DFT results

Q: What does PBEsol on HSE06 geometries give for the Si-Ti pair (Si_C–Ti_Si) in 4H-SiC (P6₃mc) (4H host, -1 charge state, spin-1/2 center at quasi-cubic C and Si sites, symmetry close to Cs)?
A: The net spin on all the C atoms is 0.23 electrons, the net spin on all the Si atoms is 0.32 electrons and the net spin on all the Ti atoms is 0.44 electrons.

Task: estimate the DFT-HSE06 result for Pt on C's site in C (Fd-3m) (charge -2, spin 1, about C3v symmetry) (remark: the ground state is unsure).
Answer: net spin on all the C atoms 1.36 electrons and net spin on all the Pt atoms 0.64 electrons